Computed values

compound  theory  interface energy [J/m²]
Sc on a GaP(001) substrate  DFT (r2SCAN)  -2.97
Nb3Pt on GaP(110)  DFT (r2SCAN)  0.71
TiB on a 3C-SiC(001) substrate  DFT (r2SCAN)  1.76
W on a CdS(0001) substrate  DFT (r2SCAN)  1.35
OsO2 on an AlGaN2(10-10) substrate  DFT (r2SCAN)  0.00
Pt3Sn on a Si(111) substrate  DFT (r2SCAN)  -1.43
Sc on β-Ga2O3(010)  DFT (r2SCAN)  -7.20
Ti2In5 on AlN(10-10)  DFT (r2SCAN)  1.66
Ag on InGaAs2(001)  DFT (r2SCAN)  0.79
Sn on CdZnTe2(001)  DFT (r2SCAN)  0.40
NiAl on an InGaAs2(110) substrate  DFT (r2SCAN)  1.33
ScCu2Ga on a Si(001) substrate  DFT (r2SCAN)  0.23
Ta2AlC on AlP(001)  DFT (r2SCAN)  0.62
YPt2 on Si(001)  DFT (r2SCAN)  0.11
CoGa3 on a CdS(0001) substrate  DFT (r2SCAN)  0.27
TiZn2 on an InGaAs2(001) substrate  DFT (r2SCAN)  0.43